Simulation summary

With DFT (PBE), we obtain for AgCuGa (R3m) a formation energy per atom of 0.0 eV atom⁻¹. With MACE-MPA-0 (machine-learned potential), we obtain for Al3NP2 (C222) a formation energy per atom of -0.8 eV atom⁻¹. With DFT (PBEsol), we obtain for Hf2ZrV2S10 (R3m) a formation energy per atom of -1.0 eV atom⁻¹. Calculations on Co3Fe (P-3m1) with r2SCAN meta-GGA (remark: doubtful: it includes the strain energy of another functional's geometry) yield a formation energy per atom of 0.0 eV atom⁻¹.